Computed values

At the level of a mean-field microkinetic model on RPBE//rev-vdW-DF2 (worse than guessing on published processes), thermal ALD of ScSi on Sc/Si-terminated ScSi(010) (axes c < a < b) from ScCp3, then SiH3Cl (doses: 10 Pa for 2 s then 100 Pa for 10 s, with 5 s purges) (remark: this model missed its lab check; the model has no silicide that is richer in Si; the precursor already loosens a ligand as it lands; the model has no sink for the precursor's carbon, so any that stays limits growth; no growth of ScSi, with solid SiC favoured; that may be false, as this functional puts deposition too far uphill) shows a net GPC (Sc, 200 °C) of 0.00 atoms/nm², a net GPC (Sc, 300 °C) of 0.00 atoms/nm² and a net GPC (Sc, 400 °C) of 0.00 atoms/nm².